Calculated properties

Task: estimate the DFT-r2SCAN result for Li2ZrF6 (P-31m).
Answer: relative area of the {0001} form in the equilibrium morphology 2.9 %

Q: What does r2SCAN+rVV10 give for HfCo3B2 (P6/mmm, no. 191)?
A: The relative area of the {0001} form in the equilibrium morphology is 0.9 %.

Task: estimate the r2SCAN+rVV10 result for La10Sn3Sb3 (P-62m, no. 189).
Answer: relative area of the {0001} form in the equilibrium morphology 7.3 %

Task: estimate the DFT-r2SCAN result for LiMg15 (P-6m2, no. 187).
Answer: relative area of the {0001} form in the equilibrium morphology 21.2 %

Task: estimate the DFT-r2SCAN result for Er4P3I (P6_3/mmc, no. 194).
Answer: relative area of the {0001} form in the equilibrium morphology 58.5 %

Q: What does r2SCAN+rVV10 give for CaLa2Te3 (P-3m1, no. 164)?
A: The relative area of the {0001} form in the equilibrium morphology is 0.0 %.

Task: estimate the DFT-r2SCAN result for Y4TeS3 (P6_3/mmc, no. 194).
Answer: relative area of the {0001} form in the equilibrium morphology 6.4 %

Task: estimate the DFT-r2SCAN result for ditungsten carbide (P-31m, no. 162).
Answer: relative area of the {0001} form in the equilibrium morphology 7.6 %